Simulation summary

Q: What does PET-MAD-S 1.6 (machine-learned potential) give for Ba2Cd2Au4LiZn (C222, #21)?
A: The heat of formation is -0.6 eV/atom.

Task: estimate the HSE06 result for La2Pt2Zn (Immm, #71).
Answer: calculated bandgap energy 0.0 eV

Task: estimate the PET-OMAD-S+D3(BJ) (machine-learned potential) result for ScLiTe2 (R3m).
Answer: volume per atom 26 Å^3/atom

Task: estimate the r2SCAN result for Ge13C (I-4m2, #119) (+2% biaxial strain in the (001) plane, other dimensions held).
Answer: minimum optical phonon frequency ω_min at the Γ point (imaginary modes negative) 51.39 cm^-1

Q: What does PBEsol give for CaAu2AgZn2 (P-3m1, #164) (-3% biaxial strain in the (0001) plane, other dimensions held)?
A: The minimum optical phonon frequency ω_min at the Γ point (imaginary modes negative) is 65.31 cm^-1.

Q: What does r2SCAN give for Ca6Mg2O (Fm-3m)?
A: The DOS within ~0.2 eV of E_F is 0.722 states/eV per atom.

Q: What does r2SCAN give for Hg2Zn4SeTe5 (P3m1, #156) (remark: doubtful: the gap is so narrow that the bands may be crossed or inverted)?
A: The calculated bandgap energy is 0.1 eV.

Q: What does r2SCAN give for NaSnGaF6 (P312, #149)?
A: The harmonic mean of the directional hole effective masses is 1.102 m_0.

Q: What does r2SCAN give for Si2CSn (Fmm2, #42) (+3% biaxial strain in the (010) plane)?
A: The E_strained − E_unstrained is 22.13 meV per atom and the mean biaxial stress (tension positive) is 6.030 GPa.

Q: What does HSE06 give for MgCdSe2 (Pmmn)?
A: The calculated bandgap energy is 1.3 eV.

Q: What does LDA give for rock-salt gallium mononitride (remark: doubtful: it includes the strain energy of another functional's geometry)?
A: The E − E_WZ is 442.7 meV per atom.

Q: What does r2SCAN give for LuScCS (R3m, #160)?
A: The heat of formation is -1.6 eV/atom.